{"compound": "AuPdH", "space_group": "R3m, no. 160", "method": "DFT (r2SCAN)", "logarithmic average phonon frequency ω_log in r2SCAN [meV]": 18.7, "electron–phonon coupling constant times mean square phonon energy in r2SCAN [meV²]": 1201}
{"compound": "AlTb₃", "space_group": "P6₃/mmc, no. 194", "method": "DFT (r2SCAN)", "logarithmic average phonon frequency ω_log in r2SCAN [meV]": 7.6, "clean-limit London penetration depth (r2SCAN) [nm]": 85, "coherence length ξ of the defect-free superconductor calculated with the r2SCAN functional [nm]": 48, "relative width of the superconducting gap distribution on the Fermi surface (r2SCAN functional) [%]": 25, "electron–phonon coupling constant times mean square phonon energy in r2SCAN [meV²]": 99}
{"compound": "beryllium diboride", "space_group": "Cmcm, no. 63", "method": "DFT (r2SCAN)", "logarithmic average phonon frequency ω_log in r2SCAN [meV]": 74.1, "electron–phonon coupling constant times mean square phonon energy in r2SCAN [meV²]": 1659}
{"compound": "Cu₇Ge₂", "space_group": "P6̄2m, no. 189", "method": "DFT (r2SCAN)", "logarithmic average phonon frequency ω_log in r2SCAN [meV]": 13.2, "electron–phonon coupling constant times mean square phonon energy in r2SCAN [meV²]": 78}
{"compound": "NbMo3N", "space_group": "P4/nmm", "method": "DFT (r2SCAN)", "logarithmic average phonon frequency ω_log in r2SCAN [meV]": 24.0, "clean-limit London penetration depth (r2SCAN) [nm]": 51, "coherence length ξ of the defect-free superconductor calculated with the r2SCAN functional [nm]": 6509, "relative width of the superconducting gap distribution on the Fermi surface (r2SCAN functional) [%]": 403, "electron–phonon coupling constant times mean square phonon energy in r2SCAN [meV²]": 300}
{"compound": "Mo4ReSi3", "space_group": "I4/mcm", "method": "DFT (r2SCAN)", "logarithmic average phonon frequency ω_log in r2SCAN [meV]": 19.3, "clean-limit London penetration depth (r2SCAN) [nm]": 76, "coherence length ξ of the defect-free superconductor calculated with the r2SCAN functional [nm]": 32, "relative width of the superconducting gap distribution on the Fermi surface (r2SCAN functional) [%]": 32, "electron–phonon coupling constant times mean square phonon energy in r2SCAN [meV²]": 401}
{"compound": "aluminum diboride", "space_group": "P6/mmm, no. 191", "method": "DFT (r2SCAN)", "logarithmic average phonon frequency ω_log in r2SCAN [meV]": 47.2, "clean-limit London penetration depth (r2SCAN) [nm]": 26, "coherence length ξ of the defect-free superconductor calculated with the r2SCAN functional [nm]": 520, "relative width of the superconducting gap distribution on the Fermi surface (r2SCAN functional) [%]": 99, "electron–phonon coupling constant times mean square phonon energy in r2SCAN [meV²]": 1621}
{"compound": "Sc₄O₃N", "space_group": "Pm3̄m, no. 221", "method": "DFT (r2SCAN)", "logarithmic average phonon frequency ω_log in r2SCAN [meV]": 35.4, "clean-limit London penetration depth (r2SCAN) [nm]": 38, "coherence length ξ of the defect-free superconductor calculated with the r2SCAN functional [nm]": 139, "relative width of the superconducting gap distribution on the Fermi surface (r2SCAN functional) [%]": 50, "electron–phonon coupling constant times mean square phonon energy in r2SCAN [meV²]": 861, "clean-limit depairing current density [MA/cm²]": 49}
{"compound": "HfTa2Nb5", "space_group": "P4/mmm", "method": "DFT (r2SCAN)", "logarithmic average phonon frequency ω_log in r2SCAN [meV]": 10.9, "clean-limit London penetration depth (r2SCAN) [nm]": 49, "coherence length ξ of the defect-free superconductor calculated with the r2SCAN functional [nm]": 9, "relative width of the superconducting gap distribution on the Fermi surface (r2SCAN functional) [%]": 21, "electron–phonon coupling constant times mean square phonon energy in r2SCAN [meV²]": 345, "clean-limit depairing current density [MA/cm²]": 482}
{"compound": "Mo₆Nb₅Hf", "space_group": "P4/mmm, no. 123", "method": "DFT (r2SCAN)", "logarithmic average phonon frequency ω_log in r2SCAN [meV]": 15.8, "clean-limit London penetration depth (r2SCAN) [nm]": 45, "coherence length ξ of the defect-free superconductor calculated with the r2SCAN functional [nm]": 105, "relative width of the superconducting gap distribution on the Fermi surface (r2SCAN functional) [%]": 80, "electron–phonon coupling constant times mean square phonon energy in r2SCAN [meV²]": 238}
{"compound": "Ti₃Ge", "space_group": "Pm3̄m, no. 221", "method": "DFT (r2SCAN)", "logarithmic average phonon frequency ω_log in r2SCAN [meV]": 13.2, "clean-limit London penetration depth (r2SCAN) [nm]": 73, "coherence length ξ of the defect-free superconductor calculated with the r2SCAN functional [nm]": 89, "relative width of the superconducting gap distribution on the Fermi surface (r2SCAN functional) [%]": 95, "electron–phonon coupling constant times mean square phonon energy in r2SCAN [meV²]": 209}
{"compound": "Pd2GeAs", "space_group": "Pmn21", "method": "DFT (r2SCAN)", "logarithmic average phonon frequency ω_log in r2SCAN [meV]": 11.3, "clean-limit London penetration depth (r2SCAN) [nm]": 52, "coherence length ξ of the defect-free superconductor calculated with the r2SCAN functional [nm]": 317, "relative width of the superconducting gap distribution on the Fermi surface (r2SCAN functional) [%]": 45, "electron–phonon coupling constant times mean square phonon energy in r2SCAN [meV²]": 107}